Crystal, Symmetry, System, Method, Remark, Result, experiment
trigonal PdInSn2, "P-3m1, trigonal", "(11-20) facet, 4.5 Å thick layer", DFT-PBEsol, -, density of states within about 0.2 eV of the Fermi level 0.524 states/eV per atom, -
NaNbO3, R3c, "(11-20) surface, 11.0 Å film", PET-OMat-S (machine-learned potential), -, surface energy 0.75 J/m2, -
FeB-type zirconium monosilicide, -, -, DFT-PBE, doubtful: it includes the strain energy of another functional's geometry, energy of formation -0.96 eV/atom, formation enthalpy -35 kcal/mol (B27 orthorhombic)
fluorite-type cobalt disilicide, -, "substitutional platinum impurity at the cobalt site (Pt_Co), on 1 of 8 sublattice sites", DFT-PBE, -, density of states within about 0.4 eV of the Fermi level 0.303 states/eV per atom, -
orthorhombic PtPdGeSi, "Pmn2_1, orthorhombic", -, DFT-r2SCAN, -, volume 15.6 Å³/atom, -
rhombohedral ordered Sn0.5Ge0.5Se, "R3m, rhombohedral", "(11-20) facet, 8.2 Å thick layer", DFT-PBE, -, surface energy 0.17 J/m2, -
tetragonal RbLaTiO4, "I4mm, tetragonal", "substitutional nitrogen impurity at the oxygen site (N_O) (5-fold site), on 1 of 20 sublattice sites", DFT-PBEsol, -, net spin moment of the cell 1 μB; largest spin moment on one atom 0.547 μB, -
Ge4Te3S, -, sheet, PBE0@PBE, -, ionization energy 4.84 eV, -